formula & space group & case & method & remark & result \\
\hline
trigonal Cd2Zn4S3Se3 & P3m1 & neutral zinc self-interstitial, 48 atoms per supercell, pure elements as reference & optB88-vdW & doubtful: it includes the strain energy of another functional's geometry & ΔEf 2.2 eV \\
Sr2CaPt7Si2 & C2/m & Ba substituting for Sr, 1 in 6 & PBEsol & - & electronic density of states near the Fermi level (within about 0.4 eV) 0.356 states/eV per atom \\
tetragonal Ti2NbIn & P4/mmm & - & MACE-MPA-0 (machine-learned potential) & - & formation energy from the elements -0.2 eV/atom \\
monoclinic In5Al3P3As5 & Pm & tellurium dopant on an arsenic site (site 5 of 5), on 1 of 10 sublattice sites & LDA & doubtful: it includes the strain energy of another functional's geometry & ΔE_sub 0.8 eV \\
(100)-oriented orthorhombic Ta3NbP4 surface & Imm2 & 4.9 Å thick & LDA & - & electronic density of states near the Fermi level (within about 0.2 eV) 0.872 states/eV per atom \\
tetragonal BaZrO3 & I4/mcm & rhenium dopant on a zirconium site, on 1 of 6 sublattice sites & HSE06 & - & calculated E_LUMO − E_HOMO 1.666 eV; total spin moment ms of the cell 3 μB; maximum site-projected spin moment 2.491 μB \\
(010)-oriented orthorhombic SnSi3CGe3 surface & Amm2 & 12.3 Å thick & r²SCAN & - & work function 4.8 eV \\
tetragonal Pd4Pt4In & I4/mmm & - & SevenNet-0 (machine-learned potential) & - & shear modulus (VRH average) 40.03 GPa; Young's modulus (Voigt–Reuss–Hill average) 112.1 GPa; C11 244.9 GPa; C12 138.3 GPa; C13 176.1 GPa; C33 213.2 GPa \\